Calculated properties

| Compound | Space group | Case | Functional | Remark | Result |
|---|---|---|---|---|---|
| V4AlC2P | P-6m2 | Si substituting for C, 1 in 8 | DFT (r2SCAN) | - | density of states within about 0.4 eV of the Fermi level 0.507 states/eV per atom |
| AlCo2Ir2MgTi2 | P-4m2, tetragonal | - | r²SCAN+rVV10 | - | density of states within about 0.4 eV of the Fermi level 0.312 states/eV per atom; spin polarisation near the Fermi level 63.19 %; largest spin moment on one atom 1.115 μB |
| AsIn4K4P3 | P1, triclinic | - | DFT-PBEsol | doubtful: it relaxed to a cell whose proportions differ from the given one's by over 8% | electron effective mass 0.20 m_e |
| Ag3FSSe2Te | Cm, monoclinic | - | DFT (r2SCAN) | - | formation energy -0.36 eV/atom |
| MgPtSi | Pnma, orthorhombic | Sb-on-Si substitution (Sb(Si)), 1 in 16 | hybrid DFT (HSE06) | - | density of states within about 0.4 eV of the Fermi level 0.231 states/eV per atom |
| CrO4Sc (110) | I4_1/amd, tetragonal | 4.8 Å film | hybrid DFT (HSE06) | - | electron affinity 4.89 eV |
| O5Ta2 | Pmmn, orthorhombic | Cr-on-Ta substitution (Cr(Ta)), 6.25% Cr | DFT (r2SCAN) | - | net spin moment of the cell 1 μB |
| Mg5Pd4Sn | P4/mmm | (110) surface, 4.4 Å film | SevenNet-l3i5 (machine-learned potential) | - | surface energy 0.78 J/m2 |
| rhombohedral O3V2 | - | Cd-on-vanadium substitution (Cd(V)), 1 in 16 | hybrid DFT (HSE06) | - | net spin moment of the cell 29 μB; largest spin moment on one atom 1.692 μB |
| Ba2BiTaO6 | R-3 | Ga substituting for Ta, 1 in 4 | DFT (r2SCAN) | - | lattice constant a 6.021 Å; lattice constant c 14.71 Å; mean distance from the doped site to its 6 nearest neighbours 2.047 Å; change in volume per atom -2.476 % |
| BiGe2Sb3Te8 | Cm, monoclinic | - | SCAN+rVV10 | doubtful: it includes the strain energy of another functional's geometry | energy of mixing from GeSb2Te4 and GeBi2Te4 in the R3m structure 1.327 meV/atom |
| In2Mg5Sn2 (001) | C2/m, monoclinic | 6.2 Å film | DFT (r2SCAN) | doubtful | density of states within about 0.2 eV of the Fermi level 0.409 states/eV per atom |
| Na4O5U (001) | I4/m, tetragonal | 9.2 Å film | vdW-DF-cx | doubtful: it includes the strain energy of another functional's geometry | surface energy 0.65 J/m2 |
| ScZn2 | P6_3/mmc, hexagonal | neutral Zn vacancy (V(Zn)) (12-fold site), 36-atom cell | hybrid DFT (HSE06) | - | density of states within about 0.4 eV of the Fermi level 0.571 states/eV per atom |
| InZr5 | P-62m, hexagonal | - | r²SCAN+SOC | - | density of states within about 0.4 eV of the Fermi level 0.909 states/eV per atom |
| AgIn2NaTe4 (100) | I-42m, tetragonal | 9.6 Å film | DFT (r2SCAN) | - | calculated band gap 0.84 eV |